First-principles data

Task: estimate the r2SCAN+rVV10 on rescaled PBEsol geometries result for the step running along the [001] direction on the (110) facet of WSi2 (C11b structure, unreconstructed, one layer high) (remark: this method missed its lab check).
Answer: E_step per unit length (extrapolated to L → ∞ from terrace widths L = 4.5–11.3 Å) 132.4 meV/Å

Task: estimate the r2SCAN+rVV10 on rev-vdW-DF2 geometries result for an ordered monolayer of the silanetriol C18H40O3Si (O-H* + R-Si(OH)3 → O-Si(OH)2R* + H2O, R = octadecyl) on hydroxylated monoclinic ZrO2(-111) with 4.5 bridging OH per nm² (2.25 molecules per nm², 1 per cell) (remark: not checked against measurements; the silanes aren't cross-linked; protons moved, so the layer isn't quite the equation's product; includes a rearrangement of the surface).
Answer: grafting energy per molecule from the vapour onto the ungrafted surface (favourable when negative) -2.96 eV

Task: estimate the rev-vdW-DF2 result for the band of the Si-O stretch of OH bonded to Si (2 modes per cell) at the reacting site after the step O-HfCl3* + NH3 → O-HfCl2(NH2)* + HCl (earlier: HfCl4 binds at O-H and loses Cl as HCl) on α-cristobalite SiO2(101) with 4.9 single silanols per nm² (1.6 nm² cell) (remark: such values missed their lab check in r2SCAN+rVV10; the product may have lower forms).
Answer: harmonic vibrational frequency (intensity-weighted average) 944 cm⁻¹

Task: estimate the r2SCAN with HSE06 band edges result for a silver interstitial defect (Ag_i) in FeSi-type RuSi [P213] (remark: an unsure finite-size correction; a lower state may be missing; the guest may have taken a host atom's site; spin-orbit coupling matters here, and is left out; less sure for a partly filled d or f shell; this method missed its lab check).
Answer: (+/−) transition level above the valence band 0.58 eV and (+/−) transition level below the conduction band 0.16 eV

Task: estimate the PBEsol on r2SCAN geometries result for Ga_i diffusion in NiSi2 [Fm-3m] (remark: not checked against measurements).
Answer: migration barrier in all three dimensions 1.31 eV and dissolution energy of Ga at the rate-limiting saddle point (reference: bulk gallium) 4.98 eV

Q: What does r2SCAN ΔSCF on r2SCAN+rVV10 geometries give for a surface Ga atom (bonded to 4 O, and to 2 O of the adsorbate; 1.9 Å below the adsorbate-free surface's top heavy atom) beside the adsorbed product of the step OH* + AcOH → OAc* + H2O on (010) β-Ga2O3 hydroxylated to 5.8 bridging and 5.8 terminal OH/nm² (coverage 0.73 per nm²) (remark: its lab check passed, but had no case like this; the product may have lower forms)?
A: The Ga 2p3/2 chemical shift referenced to the substrate's own Ga 2p3/2 line is 0.06 eV, the initial-state part of BE(Ga 2p3/2) − BE(substrate Ga 2p3/2) is -0.13 eV and the Ga 2p3/2 final-state shift vs. the substrate line is 0.19 eV.

Q: What does DFT (r2SCAN) give for interstitial Be at the B core of the 30° Shockley partial in BAs [F-43m] (Burgers vector 1/6⟨112⟩, line along ⟨110⟩, glide plane (111), core structure: glide set, with its core atoms paired along the line, one defect per 13.5 Å of line) (remark: not checked against measurements)?
A: The charge transition level ε(+2/+1) in the bulk, relative to the VBM is 0.86 eV and the charge transition level ε(+1/0) in the bulk, relative to the VBM is 1.22 eV.

Q: What does DFT-PBEsol give for an ordered alloy with Y substituting for 1 of 16 Ru atoms in Ru [P63/mmc] (neutral Ru15Y cell of symmetry P-6m2)?
A: The mean a-axis lattice parameter in terms of the host cell is 2.722 Å and the average lattice parameter c referred to the host unit cell is 4.331 Å.

Q: What does optB86b-vdW on r2SCAN geometries give for Ir on Al's site in Ta2AlC [P63/mmc] (remark: not checked against measurements)?
A: The dissolution energy of Ir with elemental bulk Ir and Al as reference states is 0.31 eV.

Task: estimate the harmonic transition-state theory on r2SCAN+rVV10//rev-vdW-DF2 result for the reaction Si3H8* → SiH3SiHSiH3* + H* on Si-terminated Mo3Si(110) precovered with 3.0 CO per nm² (1.35 nm² cell) (remark: the same calculation in rev-vdW-DF2 missed its lab check on clean surfaces' barriers; an adsorbate has partly split).
Answer: log10(k_rev/s⁻¹) at 300 °C, per site at unit coverages 6.7

Q: What does rev-vdW-DF2 give for the band of the Si-Cl stretch of Cl bonded to Si (one mode per cell) at the reacting site after the step SnCl4(g) → SnCl3* + Cl* (at two bonded surface atoms (bare Si and bare Si)) on otherwise H-covered Si(110) (1.3 nm² cell) (remark: not checked against measurements; the product may have lower forms)?
A: The IR intensity per cell from the dynamic dipole normal to the surface is 5.0 km/mol.

Task: estimate the hybrid DFT (HSE06) result for interstitial H near the interface of HfO2 on Ge(001) (0.1 Å into the Ge from interface 2, the lower (001) face of Ge against HfO2, bonded to 1 O at charge +1, bonded to 1 O at charge -1) (remark: one site in one model; the H stays a proton, with its electrons on the stack's own atoms; this method missed its lab check).
Answer: isotropic 73Ge hyperfine parameter at the most spin-polarized atom in charge state 0 -191.6 MHz

Q: What does DD-PBE0 on HSE06 geometries give for a silicon-vacancy complex (Si_C–V_C) in diamond (C) (charge +1, spin 1/2, about C2h symmetry, nucleus: C with 4 C at 1.54 to 1.56 Å, 1.54 Å from the atom with the most spin, mean of 2 alike)?
A: The carbon-13 contact hyperfine coupling is -6.36 MHz, the dipolar part of the ¹³C hyperfine interaction, (A∥ − A_iso)/2 is 0.88 MHz and the N↑ − N↓ in the atom's Voronoi cell is 0.001 electrons.

Q: What does HSE06 on r2SCAN geometries give for an In atom (bonded to 6 O; 2.26 Å from the defect) at an O vacancy holding one H (charge -1; as H on metal; the missing O was bonded to 1 In, 2 Ga and 1 Zn; nearest metals Ga at 1.7 Å, Zn at 2.1 Å, In at 2.3 Å, Ga at 2.6 Å and Ga at 3.4 Å) in amorphous 1:4:1 indium-gallium-zinc oxide (remark: such values missed their lab check, which had only other elements; a learned potential made the glass; metals trap two of the electrons, and in HSE06 such forms are almost never as stable as charge +1; includes a lasting rearrangement of the glass)?
A: The ¹¹⁵In quadrupole coupling C_Q (eQV_zz/h) is 158 MHz.

Q: What does DFT-PBEsol give for ZrO2 in the polar orthorhombic Pca2_1 structure with N substituted on 3.12% and H on 3.12% of the anion sites (stress-free, Zr32O60N2H2 cell, uniform polarization reversal through the tetragonal structure) (remark: not checked against measurements)?
A: The ferroelectric switching barrier is 34.8 meV per formula unit, the total energy change on polarization reversal with the dopant configuration frozen is 0.1 meV per formula unit and the Ps along c (ΔP/2) is 51.3 μC cm⁻².

Task: estimate the r2SCAN+rVV10 result for the band of the rock of CH3 bonded to C (mixed with the bend of OH bonded to two Al; 5 modes per cell) at the reacting site after the step Ru(dmbd)(CO)3 → Ru(dmbd)(CO)2* + CO (dmbd = 2,3-dimethylbutadiene) on (0001)-oriented α-Al2O3 with a hydroxylated surface (15.3 bridging OH sites/nm²) (1.4 nm² cell) (remark: the product may have lower forms).
Answer: assigned motion's contribution to the vibrational band 51 %

Q: What does ωB97X-D3(BJ) give for the reactant complex of the gas-phase ligand exchange MoF5 + SiH2I2 → MoF4I + SiH2FI (doublet)?
A: The d(Si–F) for the bond formed by the reaction is 2.86 Å and the Mayer bond order of the Si–F bond formed in the reaction is 0.05.

Task: estimate the HISS result for nickel substituting for germanium (Ni_Ge) in rutile GeO2 [P42/mnm] (net spin 1 μB at charge -1 and 2 μB at charge -2) (remark: from an extrapolated curve; such barriers missed their lab check, and real ones can be far lower).
Answer: height of the crossing point above the initial-state minimum in the configuration coordinate diagram, hole capture at q = -2 0.46 eV

Q: What does optB86b-vdW on r2SCAN geometries give for vacancy-mediated migration of platinum in TiSi [Pnma] (on Si's site, paired with a vacancy of Si, axes b < c < a, rich limits set by the pure elements or spontaneous vacancies, ignoring other compounds) (remark: the same calculation in r2SCAN missed its lab check; an upper bound; diffusion in real samples may be far faster)?
A: The activation energy of diffusion with equilibrium vacancies, Ti-rich is 3.96 eV and the activation energy of diffusion with equilibrium vacancies, Si-rich is 5.51 eV.

Task: estimate the binary-encounter-Bethe (BEB) theory on G0W0 levels//ωB97X-D3(BJ) result for gaseous Hf(NH2)(NMe2) (name: amido(dimethylamido)hafnium) (remark: not checked against measurements).
Answer: total electron-impact ionization cross section at 50 eV 17.6 Å², total electron-impact ionization cross section at 70 eV 18.0 Å², total electron-impact ionization cross section at 100 eV 17.1 Å², total electron-impact ionization cross section at 200 eV 13.2 Å², total electron-impact ionization cross section at 500 eV 7.62 Å² and total electron-impact ionization cross section at 1000 eV 4.59 Å²

Task: estimate the r2SCAN+rVV10 result for adsorbed Bi cluster of size n = 2 on Ag(111) (lowest flat-lying form).
Answer: shortest Bi-Bi internuclear distance in the cluster 3.01 Å, nearest-neighbour distance to surface Ag 2.84 Å, cluster charge by Bader (QTAIM) partitioning 0.18 e, net spin magnetisation of the cluster by Hirshfeld partitioning 0.0 Bohr magnetons and cluster adhesion energy referenced to the unrelaxed gas-phase cluster in its supported shape (positive means bound) 3.43 eV

Q: What does transition-state theory on r2SCAN+rVV10 give for the reaction Al(CH3)3(g) + H* → Al(CH3)2* + CH4(g) (exchange with a surface group; the molecule's C atom bonds to the surface group's H atom, and the rest of the molecule stays on the surface) at a surface In atom on H-covered InN(0001) (H on three top atoms in four, 1.30 nm² cell) (remark: not checked against measurements; a carrier lies partly on the slab's underside; the barrier may be largely the molecule's release from another site)?
A: The common logarithm of the barrier-crossing frequency per free site, in s⁻¹, from the gas at 1 Torr and 400 °C is -0.4, the common logarithm of the barrier-crossing frequency per free site, in s⁻¹, from the gas at 1 Torr and 550 °C is -0.3, the common logarithm of the barrier-crossing frequency per free site, in s⁻¹, from the gas at 1 Torr and 700 °C is -0.3, the log10(k/s⁻¹) from the adsorbed state at 400 °C is 4.0, the log10(k/s⁻¹) from the adsorbed state at 550 °C is 5.6 and the log10(k/s⁻¹) from the adsorbed state at 700 °C is 6.6.

Q: What does ωB97M-V//PBE0-D3(BJ) give for the gas-phase reaction NbF5(AsH3) → NbF5 + AsH3 (remark: not checked against measurements)?
A: The Gibbs free energy of reaction at 298 K and 1 bar is -5 kJ mol⁻¹, the Gibbs free energy of reaction at 500 K and 1 bar is -34 kJ mol⁻¹ and the Gibbs free energy of reaction at 700 K and 1 bar is -62 kJ mol⁻¹.

Task: estimate the DFT (r2SCAN) result for substitutional manganese on the carbon site in tungsten semicarbide [No. 162] (most favorable crystallographically distinct site).
Answer: Mn Bader charge -0.23 e, μ(Mn) 0 Bohr magnetons, defect relaxation volume 8.7 Å^3 and shortest Mn-W interatomic distance 2.21 Å

Task: estimate the r2SCAN+rVV10 result for a H-phase WTe2 monolayer supported on a polar α-In2Se3-like Ga2S3 monolayer (1×1 on 1×1 cells, the polar layer strained to fit, the polar layer's dipole away from H-WTe2, which lies on its sixfold side) (remark: not checked against measurements).
Answer: valence band offset (H-WTe2's edge minus the polar layer's) 2.010 eV, valence band edge of H-WTe2 relative to the vacuum below the polar layer -3.440 eV, conduction band offset (H-WTe2's edge minus the polar layer's) 1.034 eV and conduction band edge of H-WTe2 relative to the vacuum below the polar layer -2.249 eV

Q: What does one-shot HSE06 on r2SCAN+rVV10 orbitals and geometries give for a free-standing (110) film of 4 cation layers cut from α-PbO2-type (Pbcn) TiO2 (indexed on a 4.5 × 5.5 × 4.9 Å cell, with 2 H2O taken up on each face per 35 Å² cell) (remark: not checked against measurements; these methods wrongly put other TiO2 phases below rutile)?
A: The energy relative to bulk rutile (P42/mnm) and isolated H2O at 0 K is -38.0 meV per cation and the bulk energy difference ΔE (parent crystal minus P42/mnm rutile) is -8.7 meV per cation.

Q: What does hybrid DFT (HSE06) give for N-on-O substitutional defect near the amorphous HfO2/amorphous InGaZn4O7 heterointerface (4.0 Å into the amorphous InGaZn4O7 from interface 2, at a site bonded to 1 Ga + 2 Zn) (remark: one site in one model)?
A: The total spin magnetic moment (q = 0) is 1 Bohr magnetons, the nearest-neighbor distance of the N atom, to Ga, charge state 0 is 1.860 Å, the net atomic charge on the N atom from IAO population analysis, charge state 0 is -1.05 e and the largest Hirshfeld atomic magnetic moment, on N, in charge state 0 is 0.78 Bohr magnetons.

Q: What does HSE06 ΔSCF on r2SCAN+rVV10 geometries give for a C atom (in C11H24HfN3; bonded to H, 2 C and Hf; one of 5 alike) of reacted HfCp(NMe2)3 (turned into C11H24HfN3 (with H from the slab, on Hf and O)) on hydroxylated monoclinic HfO2(001) surface (7.6 bridging OH/nm²) (coverage 0.95 per nm²) (remark: not checked against measurements; other products may be lower)?
A: The C 1s core-level shift (CLS) referenced to the C atom with H, 2 C and Hf neighbors in an isolated HfCp(NMe2)3 molecule is 0.13 eV.

Task: estimate the PBEsol ΔSCF on HSE06 geometries result for an N atom (bonded to 4 Ga at 1.89 to 2.04 Å; 1.9 Å from the defect's centre; 1.5 Å into the GaN from the interface at the Ga face (0001) of GaN) at a Ga dangling bond (backed by three N) (charge +1; 1.2 Å into the GaN from the interface at the Ga face (0001) of GaN) in a stack of Al2SiO5/GaN(0001) (remark: atoms' shifts narrowly missed their lab check; one small model of the interface).
Answer: N 1s core-level shift relative to the same atom in the defect-free structure 0.95 eV, initial-state term of ΔEB(N 1s) relative to the same atom in the defect-free model 1.05 eV and final-state relaxation contribution to the N 1s BE shift vs. the same atom with no defect -0.10 eV

Task: estimate the LC-ωPBE-D3(BJ)/SMD//B3LYP-D4 result for Y–O bond cleavage in YF2(H2O)-OY(OH)2(H2O) (a cluster model of Y2O3) by H3PO4 in aqueous solution (3 further explicit waters, etchant at 1 mol/L, an alternative to the lowest path found, a path on which the metal first binds the new group) (remark: this method missed its lab check; the metal has fewer neighbors than in many solids, so may react far more easily than its film; the metal may hold too few waters; ωB97M-V's barriers on metals are below measured ones; forms with a further bridge, which can be much lower, were left out).
Answer: ΔG‡(25 °C, largest rise from reactants or any earlier minimum) 39.6 kJ mol⁻¹

Task: estimate the transition-state theory on PBEsol result for a single Os adatom on Ti(0001) (remark: the same calculation in r2SCAN+rVV10 missed its lab check on barriers; the program warned about an electronic state).
Answer: hopping rate per path in the easiest direction at 25 °C 5.8e+06 s⁻¹, hopping rate per path in the easiest direction at 100 °C 7.4e+07 s⁻¹, hopping rate per path in the easiest direction at 250 °C 1.3e+09 s⁻¹ and hopping rate per path in the easiest direction at 400 °C 6.7e+09 s⁻¹

Q: What does DFT (r2SCAN) give for Cl on Se's site next to O on Se's site in 2H-WSe2 [P63/mmc] (2H polytype, at the measured lattice, charge +1, C3v symmetry, atom: the defect's O, with 3 W as neighbours)?
A: The largest wavenumber from the one-atom partial Hessian (rest of the lattice frozen) is 500 cm⁻¹, the ν̃_E (intermediate-stiffness axis, all other atoms fixed) is 496 cm⁻¹ and the lowest vibrational wavenumber from the single-atom partial Hessian (all other atoms frozen) is 494 cm⁻¹.